{"formula": "Ti2TcRu", "sg": "Fm-3m", "xc": "r²SCAN", "magnetization M [μ_B/atom]": 0.00}
{"formula": "MnAlSi", "sg": "P4/mmm", "xc": "GGA-PBE", "magnetization M [μ_B/atom]": 0.00}